1. RbAgO2 [Cmcm], P substituting for O, 1 in 16: HSEsol computed widest gap near the Fermi level 2.141 eV, computed gap between filled and empty levels 2.141 eV, net spin moment of the cell 1 μB, largest spin moment on one atom 0.464 μB
2. Ta$_{3}$Nb$_{3}$Mo$_{2}$ [R-3m, #166]: DFT (r2SCAN) transverse speed of sound in a polycrystal 1.773 km/s, elastic Debye temperature 231.4 K
3. Ca$_{2}$BiF(001) surface [P4/nmm, #129], t$_{film}$ = 8.8 Å: SCAN+rVV10 (remark: doubtful: it includes the strain energy of another functional's geometry) surface energy 0.6 J/m²
4. K$_{2}$AlF$_{6}$, (10-10) slab, thickness ≈ 10 Å, indices referred to the ordered cell, Na substituted for the outermost K: WC (remark: doubtful) work function 8.3 eV
5. YTaCo$_{4}$B$_{4}$ [P4/mmm, #123], neutral V$_\text{B}$ defect (4-fold site), supercell size: 40 atoms: HSE12s density of states within about 0.4 eV of the Fermi level 0.337 states/eV per atom
6. Ba$_{4}$Se$_{3}$Te [Pmmm, #47]: DFT (r2SCAN) (remark: doubtful) electron effective mass 0.41 electron masses
7. PtPdAgGa [P4mm, #99]: DFT (r2SCAN) lattice constant a 2.915 Å, lattice constant c 7.200 Å
8. Cs2TlCl5 [I4mm], neutral Cl vacancy (1-fold site), 32-atom cell, from the pure elements: DFT (r2SCAN) formation energy 1.8 eV
9. V$_{2}$S [P4/nmm, #129], isolated sheet, 2-layer-thick film: DFT (r2SCAN) computed band gap 0.0 eV
10. BaLaNiBiO$_{6}$ [Cm, #8]: PBEsol+DMFT largest lasting moment of a d shell in the paramagnet 0.209 μB, largest instantaneous moment of a d shell 1.277 μB
11. LiSrHTa2O7 [Ama2], Ru substituting for Ta (6-fold site), 12.5% Ru: hybrid DFT (HSE06) computed widest gap near the Fermi level 2.233 eV, computed gap between filled and empty levels 2.233 eV, net spin moment of the cell 3 μB
12. Ca7Pd2Au2 [Imm2]: DFT (r2SCAN) density of states within about 0.4 eV of the Fermi level 0.509 states/eV per atom
13. ZrIrPt$_{2}$ [P4/mmm, #123], Na$_\text{Zr}$ defect, 1 in every 8 substituted: SevenNet-0 (machine-learned potential) substitution energy 3.2 eV
14. SiP, neutral V$_\text{Si}$ defect in a sheet, 64-site supercell, μ_P at the P-rich limit: DFT (r2SCAN) formation energy 3.0 eV
15. Co$_{7}$Ga [Fm-3m, #225]: DFT (r2SCAN) lattice constant a 7.100 Å
16. Ag$_{2}$CuAl$_{2}$(010) surface [Imm2, #44], t$_{film}$ = 7.5 Å: DFT (PBEsol) density of states within about 0.2 eV of the Fermi level 0.425 states/eV per atom
17. Ti$_{2}$NbMn$_{3}$ [P4/mmm, #123]: AM05 density of states within about 0.4 eV of the Fermi level 0.997 states/eV per atom
18. NpPt [Cmcm], (010) surface, 20.6 Å film: rMS-RPBEl density of states within about 0.2 eV of the Fermi level 3.516 states/eV per atom, spin polarisation near the Fermi level 83.54 %, largest spin moment on one atom 3.820 μB
19. Hf$_{5}$PtZn$_{4}$ [P4/mmm, #123]: HISS density of states within about 0.4 eV of the Fermi level 0.384 states/eV per atom
20. Co$_{3}$Ag [Pmmn, #59]: DFT (PBEsol) magnetic moment 1.3 μB per atom
21. A-type Y$_{2}$O$_{3}$, P$_\text{O}$ defect (6-fold site), 1 in every 27 substituted: hybrid DFT (HSE06) computed widest gap near the Fermi level 2.685 eV, computed gap between filled and empty levels 1.255 eV, net spin moment of the cell 1 μB, largest spin moment on one atom 0.575 μB; vs measured: undoped Y2O3 (cubic, Ia-3): band gap 5.6 eV
22. TiRuGe [Pnma, #62], As$_\text{Ge}$ defect, 1 in every 8 substituted: r2SCAN+SOC (remark: doubtful: it includes the strain energy of another functional's geometry) substitution energy -0.5 eV
23. InAlSbAs(11-20) surface [P3m1, #156], t$_{film}$ = 17.3 Å: DFT (r2SCAN) computed smallest direct gap 0.898 eV
24. FeCoNi(001) surface [Pnma, #62], t$_{film}$ = 7.4 Å: DFT (PBEsol) mean distance to the nearest neighbour 2.363 Å, distance between the film's outermost nuclei 5.961 Å, shortest distance between two atoms 2.339 Å
25. Sm$_{2}$BiO$_{2}$(101) surface [I4/mmm, #139], t$_{film}$ = 3.8 Å: DFT (PBEsol) density of states within about 0.2 eV of the Fermi level 3.425 states/eV per atom, spin polarisation near the Fermi level 88.39 %, largest spin moment on one atom 5.042 μB
26. In2Al4N3P3 [P1], Sn substituting for In (site 1 of 2), 1 in 4: DFT (PBEsol) substitution energy 0.4 eV
27. Sr$_{4}$IrS$_{6}$ [R-3c, #167]: LAK reflectance at 589 nm 18.19 %, refractive index at 589 nm 2.486, extinction coefficient at 589 nm 0.058, refractive index at 193 nm 2.049, extinction coefficient at 193 nm 1.202
28. HfZr$_{2}$PtAu$_{2}$Al$_{3}$ [Amm2, #38]: r2SCAN+SOC (remark: doubtful: it includes the strain energy of another functional's geometry) formation energy -0.9 eV per atom
29. HfTiSe2Te2 [P3m1], As substituting for Te (site 1 of 4), 1 in 12: r2SCAN+D3(BJ) lattice constant a 3.738 Å, lattice constant c 25.80 Å, mean distance from the doped site to its 3 nearest neighbours 2.603 Å, change in volume per atom -0.693 %
30. WTi3Mo2C6 [C2/m], neutral C vacancy (next to 2 Mo, 3 Ti and 1 W), 36-atom cell: DFT (PBEsol) density of states within about 0.4 eV of the Fermi level 0.358 states/eV per atom
31. YSc$_{2}$S$_{3}$ [P-3m1, #164], neutral H$_\text{i}$ defect, 24-atom supercell, referenced to the pure elements: DFT (r2SCAN) formation energy 0.3 eV
32. CoCu7 [P21/m], (010) surface, 3.7 Å film: HSEsol (remark: doubtful: the result may owe much to the strain of another method's geometry) magnetic moment 0.3 μB per atom